With DFT (PBEsol), we obtain for MgSn2Sb2 in Cmc2_1, #36 a formation energy from the elements of -0.08 eV/atom.
With PET-MAD-S 1.6+D3(BJ) (machine-learned potential), we obtain for MgPdF6 in R-3 a formation energy from the elements of -2.36 eV/atom.